First-principles data

gas-phase dissociation ZnMe(OSiH3) → ZnMe + SiH3O; CCSD(T)//ωB97X-D3(BJ) (remark: not checked against measurements); bond cleavage energy at 0 K 4.90 eV
vapor-phase Co(CO)<sub>2</sub>(NO)(NH<sub>3</sub>) splitting into neutral Co(CO)<sub>2</sub>(NH<sub>3</sub>) and NO fragments; PBE0-D3(BJ)//ωB97X-D3(BJ) (remark: not checked against measurements); bond cleavage energy at 0 K 1.98 eV
gas-phase dissociation HMe-amd → CH3NC(CH3)NH + CH3, parent molecule: N,N'-dimethylacetamidine; r2SCAN-D4//ωB97X-D3(BJ) (remark: not checked against measurements); bond cleavage energy at 0 K 3.01 eV
reaction MoOCl(OH)(g) → MoCl(OH)(g) + O(g); r2SCAN-D4//ωB97X-D3(BJ) (remark: not checked against measurements); bond cleavage energy at 0 K 6.81 eV
gas-phase dissociation AlMe(OH2) → AlMe + H2O; ωB97M-V//ωB97X-D3(BJ) (remark: not checked against measurements); bond cleavage energy at 0 K 0.28 eV
gas-phase dissociation SnCl3(NMe2) → SnCl3 + NMe2; r2SCAN-D4//ωB97X-D3(BJ) (remark: not checked against measurements); bond cleavage energy at 0 K 2.17 eV
gas-phase dissociation i-C3F7OCH3 → CF3CF(O)CF3 + CH3, parent molecule: heptafluoroisopropyl methyl ether; ωB97M-V//ωB97X-D3(BJ) (remark: not checked against measurements); bond cleavage energy at 0 K 3.71 eV
gas-phase dissociation SiH2Me2 → SiH2Me + CH3; r2SCAN-D4//ωB97X-D3(BJ) (remark: not checked against measurements); bond cleavage energy at 0 K 3.52 eV
gas-phase dissociation AlH(NEtMe) → Al(NEtMe) + H; CCSD(T)//ωB97X-D3(BJ) (remark: not checked against measurements); bond cleavage energy at 0 K 1.75 eV
gas-phase dissociation Mo(PhEt) → Mo + PhEt, PhEt: ethylbenzene; B2GP-PLYP-D3(BJ)//ωB97X-D3(BJ) (remark: not checked against measurements); bond cleavage energy at 0 K 1.63 eV
the gas-phase dissociation Fe(CO)3(NCMe) → Fe(CO)2(NCMe) + CO, NCMe: acetonitrile; B2GP-PLYP-D3(BJ)//ωB97X-D3(BJ) (remark: not checked against measurements; spin-contaminated; a ground state's spin is unsure; an electronic state is unsure); bond cleavage energy at 0 K 1.98 eV
reaction HfF(NH<sub>3</sub>)(g) → Hf(NH<sub>3</sub>)(g) + F(g); r2SCAN-D4//ωB97X-D3(BJ) (remark: not checked against measurements); bond cleavage energy at 0 K 7.18 eV
Co + SiCl<sub>3</sub> dissociation channel of the isolated Co(SiCl<sub>3</sub>) molecule; CCSD(T)//ωB97X-D3(BJ) (remark: not checked against measurements); bond cleavage energy at 0 K 2.81 eV
gas-phase dissociation SiF2(OMe) → SiF(OMe) + F; ωB97M-V//ωB97X-D3(BJ) (remark: not checked against measurements); bond cleavage energy at 0 K 4.28 eV
gas-phase dissociation Fe(CO)4(NCMe) → Fe(CO)3(NCMe) + CO, NCMe: acetonitrile; r2SCAN-D4//ωB97X-D3(BJ) (remark: not checked against measurements; the double hybrid and the other functionals disagree); bond cleavage energy at 0 K 1.42 eV
gas-phase dissociation SiH3(OMe) → SiH2(OMe) + H; CCSD(T)//ωB97X-D3(BJ) (remark: not checked against measurements); bond cleavage energy at 0 K 3.94 eV
reaction WOCl<sub>2</sub>(g) → WOCl(g) + Cl(g); B2GP-PLYP-D3(BJ)//ωB97X-D3(BJ) (remark: not checked against measurements; a ground state's spin is unsure); bond cleavage energy at 0 K 4.71 eV
the gas-phase dissociation Mg(SH) → Mg + SH; r2SCAN-D4//ωB97X-D3(BJ) (remark: not checked against measurements); bond cleavage energy at 0 K 2.24 eV
vapor-phase Ir(SiH<sub>3</sub>)(CO)<sub>3</sub> splitting into neutral Ir(CO)<sub>3</sub> and SiH<sub>3</sub> fragments; PBE0-D3(BJ)//ωB97X-D3(BJ) (remark: not checked against measurements); bond cleavage energy at 0 K 3.08 eV
gas-phase dissociation SnEt3 → SnEt2 + C2H5; ωB97M-V//ωB97X-D3(BJ) (remark: not checked against measurements); bond cleavage energy at 0 K 1.53 eV
gas-phase dissociation GeMe3(NEt2) → GeMe3 + NEt2; B2GP-PLYP-D3(BJ)//ωB97X-D3(BJ) (remark: not checked against measurements); bond cleavage energy at 0 K 3.25 eV
gas-phase dissociation NHEt → CH2=NH + CH3, parent molecule: ethylaminyl radical; CCSD(T)//ωB97X-D3(BJ) (remark: not checked against measurements); bond cleavage energy at 0 K 0.82 eV
the gas-phase dissociation Mo(MeCp)2 → Mo(MeCp) + MeCp; ωB97M-V//ωB97X-D3(BJ) (remark: not checked against measurements); bond cleavage energy at 0 K 5.50 eV
reaction BBrI(g) → BBr(g) + I(g); ωB97M-V//ωB97X-D3(BJ) (remark: not checked against measurements); bond cleavage energy at 0 K 1.79 eV
reaction NbO<sub>2</sub>Br(g) → NbO<sub>2</sub>(g) + Br(g); B2GP-PLYP-D3(BJ)//ωB97X-D3(BJ) (remark: not checked against measurements); bond cleavage energy at 0 K 4.10 eV
reaction HfCl<sub>2</sub>(OH)(g) → HfCl(OH)(g) + Cl(g); CCSD(T)//ωB97X-D3(BJ) (remark: not checked against measurements; the spin-orbit correction may lower a closed shell slightly too much); bond cleavage energy at 0 K 4.99 eV
the gas-phase dissociation H2S → SH + H; ωB97M-V//ωB97X-D3(BJ) (remark: not checked against measurements); bond cleavage energy at 0 K 3.86 eV
reaction POBr(g) → PBr(g) + O(g); r2SCAN-D4//ωB97X-D3(BJ) (remark: not checked against measurements); bond cleavage energy at 0 K 6.37 eV
the gas-phase dissociation MoO2(acac) → MoO2 + acac, acac: acetylacetonato; r2SCAN-D4//ωB97X-D3(BJ) (remark: not checked against measurements); bond cleavage energy at 0 K 5.16 eV
CH<sub>2</sub>NH<sub>2</sub>–CH<sub>2</sub>NH<sub>2</sub> bond cleavage in gas-phase H<sub>2</sub>NCH<sub>2</sub>CH<sub>2</sub>NH<sub>2</sub>, parent molecule: ethylenediamine; ωB97M-V//ωB97X-D3(BJ) (remark: not checked against measurements); bond cleavage energy at 0 K 3.15 eV
Mo(CO)3 + Cl channel of gas-phase MoCl(CO)3 dissociation; ωB97M-V//ωB97X-D3(BJ) (remark: not checked against measurements); bond cleavage energy at 0 K 3.78 eV
vapor-phase TeO(OH) splitting into neutral TeO and OH fragments; PBE0-D3(BJ)//ωB97X-D3(BJ) (remark: not checked against measurements); bond cleavage energy at 0 K 2.67 eV